First-principles data

1. ScPdSi in No. 62, r2SCAN structure, axes b < a < c: LAK mean Fermi velocity vF 3.69 ×10⁵ m/s
2. Y2Cu2In in No. 127, r2SCAN structure: r2SCAN mean Fermi velocity vF 4.26 ×10⁵ m/s
3. SrHg2Sn2 in C2/m, r2SCAN structure, axes b < c < a: LAK mean Fermi velocity vF 7.21 ×10⁵ m/s
4. Y3Ni6Al2 in Im-3m, r2SCAN structure: r2SCAN mean Fermi velocity vF 2.75 ×10⁵ m/s
5. ε-AuSn2, r2SCAN structure, axes a < b < c: r2SCAN+SOC mean Fermi velocity vF 5.63 ×10⁵ m/s
6. Zr3Al3C5 in No. 194, r2SCAN structure: PBEsol mean Fermi velocity vF 7.58 ×10⁵ m/s
7. Heusler Pd2HfAl in Fm-3m, r2SCAN structure: HSE06 (remark: the lattice has imaginary phonons at 295 K in one or more functionals) mean Fermi velocity vF 6.18 ×10⁵ m/s
8. ScIr3Si7 in R-3c, r2SCAN structure: r2SCAN (remark: its Fermi surface is small, so slight doping could change this greatly) mean Fermi velocity vF 3.06 ×10⁵ m/s
9. half-Heusler MgNiSb, r2SCAN structure: HSE06 mean Fermi velocity vF 9.25 ×10⁵ m/s
10. Cu3SbS4 in Pmn21, r2SCAN structure, axes c < b < a: r2SCAN (remark: its Fermi surface is small, so slight doping could change this greatly; it has a gap, or nearly one, in some functional, so may be no metal) mean Fermi velocity vF 1.80 ×10⁵ m/s
11. ullmannite-type PdSbS in No. 198, r2SCAN structure: r2SCAN mean Fermi velocity vF 4.17 ×10⁵ m/s
12. pyrite-type RhSe2, r2SCAN structure: LAK mean Fermi velocity vF 4.02 ×10⁵ m/s
13. Cs7O in No. 187, r2SCAN structure: r2SCAN+SOC mean Fermi velocity vF 3.76 ×10⁵ m/s
14. La2PI2 in P-3m1, r2SCAN structure: HSE06 (remark: without dispersion, so weakly bound layers or chains may lie too far apart) mean Fermi velocity vF 6.36 ×10⁵ m/s
15. SrPd2Ge2 in I4/mmm, r2SCAN structure: PBEsol mean Fermi velocity vF 6.48 ×10⁵ m/s
16. HfOsSi in No. 46, r2SCAN structure, axes c < a < b: r2SCAN mean Fermi velocity vF 4.21 ×10⁵ m/s
17. Ca2MgPd2 in No. 71, r2SCAN structure, axes a < b < c: r2SCAN mean Fermi velocity vF 7.71 ×10⁵ m/s
18. YVB4 in No. 55, r2SCAN structure, axes c < a < b: HSE06 mean Fermi velocity vF 3.74 ×10⁵ m/s
19. Rb in No. 229, r2SCAN structure: LAK mean Fermi velocity vF 8.02 ×10⁵ m/s
20. Bi4I in No. 12, r2SCAN structure, axes b < c < a: HSE06 (remark: without dispersion, so weakly bound layers or chains may lie too far apart) mean Fermi velocity vF 5.06 ×10⁵ m/s
21. ZrRhGe in No. 62, r2SCAN structure, axes b < a < c: HSE06 mean Fermi velocity vF 3.86 ×10⁵ m/s
22. Ca2Pd2Ge in Fdd2, r2SCAN structure, axes c < a < b: r2SCAN+SOC mean Fermi velocity vF 3.84 ×10⁵ m/s
23. TlTe in No. 140, r2SCAN structure: PBEsol (remark: without dispersion, so weakly bound layers or chains may lie too far apart) mean Fermi velocity vF 4.99 ×10⁵ m/s
24. Nb2C in No. 164, r2SCAN structure: r2SCAN (remark: the lattice has imaginary phonons at 295 K in one or more functionals) mean Fermi velocity vF 5.04 ×10⁵ m/s